Simulation summary

Crystal & Symmetry & Theory & Remark & Result \\
\hline
WNbS$_{2}$TeSe & Pm & HSE06 hybrid DFT & doubtful: it includes the strain energy of another functional's geometry & formation energy -0.8 eV atom⁻¹ \\
Ti$_{2}$TaGe & Fm-3m & MACE-MPA-0 (machine-learned potential) & - & average volume per atom 16 Å^3/atom \\